Calculated properties

Within r2SCAN with a full core hole, an O atom (neighbours Zn at 2.01 Å (which has 4 O), Ga at 2.02 Å (3 O), In at 2.21 Å (5 O), In at 2.21 Å (4 O); 2.51 Å from the defect) at an O vacancy (charge 0; the missing O was bonded to 2 In and 1 Ga; nearest metals Ga at 1.4 Å, In at 1.7 Å, In at 2.3 Å, Ga at 3.3 Å and Zn at 3.8 Å) in low-density amorphous InGaZnO4 (4.75 g/cm³) (remark: such values missed their lab check; a learned potential made the glass) is found to have a shift of the onset of the O K-edge absorption (relative to the same atom without the defect) of -0.79 eV and a shift of the centroid of the O K-edge absorption (relative to the same atom without the defect) of -0.31 eV.